Computed values

crystal & case & method & remark & result \\
\hline
NH2 on the (110) surface of molybdenum precovered with 2.7 CH2CHCH2 species per nm² & surface cell area 1.12 nm² & r²SCAN+rVV10//rev-vdW-DF2 & the same calculation in rev-vdW-DF2 missed its lab check on clean surfaces & formation energy with NH3(g) and H2(g) as reference states -1.16 eV; ΔΔE_ads vs. clean surface (positive = weaker binding) 0.14 eV \\
NH2 on the (111) surface of rhodium precovered with 4.0 NH species per nm² & surface cell area 1.01 nm² & rev-vdW-DF2 & this method missed its lab check on clean surfaces & formation energy with NH3(g) and H2(g) as reference states -0.24 eV; ΔΔE_ads vs. clean surface (positive = weaker binding) 0.24 eV \\
F_i in a melt-quenched a-InGaZnO4 model, dT/dt = -3 K/ps during the quench & site occupied as fluoride at defect charge -1, F bound 1.89 Å from Zn and 2.09 Å from Ga, electron chemical potential at the CBM, ½F2 reference state & r²SCAN & a learned potential made the glass; not checked against measurements; one site in one model; includes a lasting rearrangement of the glass & ΔE_f (charge -1) -2.74 eV \\
atomic H adsorbed on Ru(0001) precovered with 2.5 CN per nm² & 1.59 nm² cell & RPBE//rev-vdW-DF2 & the same calculation in rev-vdW-DF2 missed its lab check on clean surfaces & energy of formation from H2(g) -0.43 eV \\
interstitial F in amorphous In-Ga-Zn-O with an In:Ga:Zn atomic ratio of 2:2:1 & mean over 5 sites with 2 In + 1 Zn around the defect's anion, Fermi level at the conduction band minimum, against ½F2 & HSE & a learned potential made the glass; not checked against measurements & ΔE_f (charge -1) -3.33 eV \\
CHNH2 on F-precovered Ir(111) (9.7 F/nm²) & surface cell area 1.03 nm² & RPBE//rev-vdW-DF2 & the same calculation in rev-vdW-DF2 missed its lab check on clean surfaces & formation energy referenced to gas-phase CH4, NH3 and H2 0.27 eV; ΔΔE_ads vs. clean surface (positive = weaker binding) -0.88 eV \\
interstitial O in amorphous In-Ga oxide (In:Ga = 3:1) & at a site where it rests at charge 0 as a peroxide ion, with O bonded to Ga at 1.95 Å, In at 2.22 Å, and O bonded to Ga at 1.93 Å, In at 2.33 Å, Fermi level at the conduction band minimum, against ½O2 & HISS & a learned potential made the glass; not checked against measurements, and a related check on crystals missed; a single hole may be bound too weakly; one site in one model & ΔE_f (charge -1) 0.65 eV \\
Hf(NH)I adsorbed on HfN(100) exposing both Hf and N atoms & - & RPBE//rev-vdW-DF2 & the same calculation in rev-vdW-DF2 missed its lab check; the program warned about an electronic state & formation energy w.r.t. Hf(s) + HI(g) + NH3(g) + H2(g) -2.45 eV \\
Ru(Me-amd)2 adsorbed on Ru/Si-terminated CsCl-type RuSi(110) & Me-amd: N,N'-dimethylacetamidinate & rev-vdW-DF2 & this method missed its lab check & formation energy w.r.t. Ru(s) + CH4(g) + NH3(g) + H2(g) 7.12 eV \\
N_O defect in a-In-Zn-O (In/Zn = 1/2) & for E_F at the conduction band minimum and ½N2 and ½O2 reservoirs, at the oxygen site formerly bound to zinc at 1.86, 1.90 and 1.90 Å & DD-PBE0 & a learned potential made the glass; not checked against measurements, and a related check on crystals missed; one site in one model & ΔE_f (charge +1) 5.32 eV; ΔE_f (charge -1) 3.89 eV \\
near-interface Si_C in SiO2/4H-SiC (polar faces) & 0.4 Å into the 4H-SiC from interface 2, the C face, (000-1), of 4H-SiC against SiO2, at a site bonded to 4 Si, Fermi level at the VBM of 4H-SiC, against Si and graphite & r²SCAN & one site in one model; not checked against measurements & ΔE_f, charge state +1 3.37 eV; ΔE_f, charge state 0 3.52 eV; ΔE_f, charge state -1 7.66 eV \\
surface-bound Ru(CH3)F4 on aluminum-terminated RuAl(100) & - & optB88-vdW//rev-vdW-DF2 & the same calculation in rev-vdW-DF2 missed its lab check & formation energy w.r.t. Ru(s) + CH4(g) + HF(g) + H2(g) -4.55 eV \\
H interstitial near the o-Hf0.5Zr0.5O2(100)/a-SiO2 interface & 2.7 Å into the amorphous SiO2 from interface 2, bonded to 1 O at charge +1, bonded to 1 Si + 1 Zr at charge -1, Fermi level at the VBM of orthorhombic Hf0.5Zr0.5O2, against H2 molecules & HISS & one site in one model; not checked against measurements & ΔE_f, charge state +1 -4.94 eV; ΔE_f, charge state 0 2.26 eV \\
interstitial O in amorphous In-Ga-Zn oxide (In:Ga:Zn = 2:1:1) & at a site where it rests at charge 0 as a peroxide ion, with O bonded to In at 2.25 Å, In at 2.27 Å, In at 2.28 Å, and O bonded to In at 2.15 Å, In at 2.59 Å, Fermi level at the conduction band minimum, against ½O2 & HISS & a learned potential made the glass; not checked against measurements, and a related check on crystals missed; one site in one model & ΔE_f (charge 0) 1.22 eV; ΔE_f (charge -2) -2.25 eV \\
an interstitial O2 molecule in amorphous In-Ga-Zn oxide (In:Ga:Zn = 1:3:2) & at a site beside a void where it rests at charge 0 as a triplet O2 molecule, with O bonded to no metal, and O bonded to no metal, Fermi level at the conduction band minimum, against O2 gas & HSE & a learned potential made the glass; not checked against measurements, and a related check on crystals missed; without dispersion; one site in one model & ΔE_f (charge 0) 0.80 eV; ΔE_f (charge -1) 0.37 eV; ΔE_f (charge -2) -0.12 eV \\
N_O defect in a-In-Zn-O (In/Zn = 1/5) & fourfold oxygen site, Zn–O bonds of 1.94, 1.96, 1.96 and 2.03 Å before substitution, ε_F at the CBM, ½N2 and ½O2 as references & DD-PBE0 & a learned potential made the glass; not checked against measurements, and a related check on crystals missed; one site in one model & ΔE_f (charge +1) 6.04 eV; ΔE_f (charge -1) 3.80 eV \\